| formula | space group | system | functional | result |
|---|---|---|---|---|
| monoclinic C4H2N4S4 | No. 15 | at 3 GPa | DD-RSH-CAM | calculated bandgap energy 5.43 eV |
| tetragonal MgCuZn2O4 | No. 121 | - | MACE-MPA-0 (machine-learned potential) | formation enthalpy -1.57 eV/atom |
| tetragonal Pd4Mg3Al | No. 123 | P4/mmm order with 33% unlike pairs | WC | calculated bandgap energy 0.00 eV |
| triclinic La4Y3AlO12 | No. 2 | - | r2SCAN | lattice parameter a 5.734 Å; cell length b 5.927 Å; c-axis lattice parameter 8.388 Å; mass density 6.067 g/cm3; average nearest-neighbor distance ⟨dNN⟩ 2.157 Å; shortest Al–neighbor distance in the first coordination shell 1.957 Å |
| trigonal NaBaLaBr6 | No. 143 | - | MACE-MPA-0 (machine-learned potential) | C44 16.90 GPa; Poisson's ratio (Hill) 0.303; polycrystalline longitudinal sound velocity 3.125 km/s; shear sound speed (polycrystalline) 1.662 km/s; Debye temperature (elastic) 175.4 K |
| triclinic SrAg2GeS2Se2 | No. 1 | P1 order with 56% unlike pairs | r2SCAN | formation enthalpy -0.84 eV/atom |
| tetragonal calcium titanium oxide | No. 127 | - | r2SCAN | hole effective mass mh* harmonically averaged over directions 1.134 m_0; median optical excitation energy 6.270 eV |
| CaVSe3 | Pnma | - | r2SCAN | mass density 4.943 g/cm3; average nearest-neighbor distance ⟨dNN⟩ 2.606 Å; lattice parameter a 7.034 Å; cell length b 9.598 Å; c-axis lattice parameter 6.528 Å; avg. NN distance at the Se site (2 neighbors) 2.542 Å |